First-principles data

We ran HISS+SOC on the (010) surface of ScPtGa (Pnma) (6.5 Å film) (remark: doubtful: it includes the strain energy of another functional's geometry) and found that its γ_surf is 1.84 J m⁻².